| compound | space group | functional | workfunction [eV] |
|---|---|---|---|
| SrRh3Zn2(21-32) | P6/mmm | r2SCAN+rVV10 | 3.97 |